Calculated properties

With HSE06 on r2SCAN geometries, we obtain for an O atom (neighbours Ga at 1.86 Å (which has 5 O), Zn at 2.08 Å (5 O), In at 2.25 Å (5 O); 3.36 Å from the defect) at an O vacancy with one H 3.2 Å away (charge -1; as H on metal; the missing O was bonded to 3 In and 1 Ga; the metals nearest to the vacant site are Zn at 1.4 Å, In at 1.8 Å, In at 2.3 Å, Ga at 3.0 Å and Ga at 3.5 Å) in InGaZnO4 (amorphous, low density, 5.53 g/cm³) (remark: such values missed their lab check; a learned potential made the glass; metals trap two of the electrons, and in HSE06 such forms are almost never as stable as charge +1; includes a lasting rearrangement of the glass) a ¹⁷O quadrupolar coupling constant C_Q of 5.28 MHz and an electric field gradient asymmetry parameter of 0.78. With LAK on r2SCAN geometries, we obtain for an O atom (bonded to 1 In and 2 Ga; 2.77 Å from the defect) at an O vacancy (charge 0; the missing O was bonded to 3 In and 1 Ga; nearest metals Ga at 1.6 Å, In at 2.0 Å, In at 2.6 Å, In at 2.6 Å and In at 3.6 Å) in amorphous In-Ga-Zn oxide (In:Ga:Zn = 3:2:1) (remark: such values missed their lab check; a learned potential made the glass) a ¹⁷O quadrupolar coupling constant C_Q of 5.13 MHz. With HSE06 on r2SCAN geometries, we obtain for an O atom (bonded to 2 In and 2 Zn at 2.00 to 2.09 Å) in amorphous indium zinc oxide with an atomic In:Zn ratio of 2:1 (sample 7, generated by quenching, no defect introduced) (remark: such values missed their lab check; a learned potential made the glass) a ¹⁷O quadrupolar coupling constant C_Q of -2.27 MHz. With HSE06 on r2SCAN geometries, we obtain for an O atom (bonded to 1 Ga and 3 Zn; to 1 Ga and 2 Zn without the defect; 2.70 Å from the defect) at an O vacancy holding two H (charge 0; as two H on metals; the missing O was bonded to 2 Ga and 1 Zn; nearest metals Zn at 1.7 Å, Ga at 2.3 Å, Ga at 2.3 Å, Zn at 3.4 Å and Ga at 3.4 Å) in amorphous gallium zinc oxide with an atomic Ga:Zn ratio of 1:2 (remark: such values missed their lab check; a learned potential made the glass) a ¹⁷O quadrupolar coupling constant C_Q of 2.11 MHz. With r2SCAN meta-GGA, we obtain for an O atom (bonded to 3 Ga at 1.82 to 2.06 Å) in amorphous indium gallium oxide with an atomic In:Ga ratio of 1:2 (sample 6, generated by quenching, no defect introduced) (remark: such values missed their lab check; a learned potential made the glass; the sign means little, as η is near 1) a ¹⁷O quadrupolar coupling constant C_Q of -4.94 MHz and an electric field gradient asymmetry parameter of 0.96. With HSE06 on r2SCAN geometries, we obtain for an O atom (bonded to 3 In and 1 Ga at 1.94 to 2.26 Å) in amorphous indium gallium oxide with an atomic In:Ga ratio of 3:1 (sample 8, generated by quenching, no defect introduced) (remark: such values missed their lab check; a learned potential made the glass) a ¹⁷O quadrupolar coupling constant C_Q of 1.93 MHz. With LAK on r2SCAN geometries, we obtain for an O atom (bonded to 1 In, 1 Ga and 1 Zn; 4.00 Å from the defect) at interstitial H (charge +1; as a hydroxyl; nearest metals Ga at 2.4 Å, Ga at 2.6 Å, In at 2.7 Å, Ga at 2.8 Å and Ga at 3.0 Å) in amorphous InGaZnO_x (In/Ga/Zn molar ratio 2/3/1) (remark: such values missed their lab check; a learned potential made the glass) a ¹⁷O quadrupolar coupling constant C_Q of 4.18 MHz. With r2SCAN meta-GGA, we obtain for an O atom (bonded to 2 Ga and 2 Zn; 3.20 Å from the defect) at an O vacancy holding two H (charge +2; as one H on metal and a hydroxyl; the missing O was bonded to 2 Ga and 1 Zn; nearest metals Ga at 1.7 Å, Ga at 1.9 Å, Zn at 2.3 Å, Zn at 2.7 Å and Ga at 3.4 Å) in amorphous gallium zinc oxide with an atomic Ga:Zn ratio of 1:1 (remark: such values missed their lab check; a learned potential made the glass) a ¹⁷O quadrupolar coupling constant C_Q of -2.52 MHz and an electric field gradient asymmetry parameter of 0.69.